First-principles data

| Formula | Symmetry | Theory | Remark | ΔH<sub>f</sub> [eV per atom] |
|---|---|---|---|---|
| AsLiO<sub>4</sub>Zn | I-4 | r2SCAN+rVV10 | - | -1.76 |
| Ca<sub>3</sub>Na<sub>3</sub>P<sub>2</sub>Sb | P-62m | PET-OMat-S (machine-learned potential) | - | -0.75 |
| Hf3IrAl3Si2 | P-62m | rVV10 | - | -0.63 |
| CuGaHg<sub>2</sub>S<sub>4</sub> | I-4 | DFT-LDA | - | -0.48 |
| Bi4Al3GaO12 | P-1 | r2SCAN+rVV10 | - | -2.17 |
| Ge<sub>2</sub>Si<sub>2</sub>Sn | Imm2 | PET-MAD-S 1.6 (machine-learned potential) | - | 0.08 |
| AsCd<sub>2</sub>Sb<sub>3</sub>Si<sub>2</sub> | C2 | r2SCAN meta-GGA | - | -0.03 |
| CHf<sub>2</sub> | P-3m1 | DFT-LDA | doubtful: it includes the strain energy of another functional's geometry | -0.66 |
| I<sub>5</sub>In<sub>2</sub>Rb<sub>3</sub> | C2/m | PET-MAD-S 1.6 (machine-learned potential) | - | -1.35 |
| BaRh<sub>2</sub>Si | R-3m | r2SCAN+rVV10 | - | -0.62 |
| BrGa<sub>2</sub>IS<sub>2</sub> | Pmm2 | PET-OMat-S+D3(BJ) (machine-learned potential) | - | -0.74 |
| Pd<sub>10</sub>TaZr | C2/m | r2SCAN meta-GGA | - | -0.52 |